Simulation summary

- SnZnSe<sub>2</sub> in Cm: hybrid DFT (HSE06) mean distance between the tin site and the 4 closest atoms 2.939 Å
- Sn2STeSe2 in Cm: r²SCAN+D3(BJ) mean distance between the tin site and the 4 closest atoms 2.574 Å